Computed values

Within DFT (r2SCAN), BaLa2IrO6(O2) [P2/m] is found to have a modulus of rigidity (G) of 53.8 GPa, a Young's modulus of elasticity of 140 GPa, a Poisson coefficient of 0.31, a density ρ of 7.44 g/cc, a B of 119 GPa and an elastic anisotropy index Aᵁ of 0.47.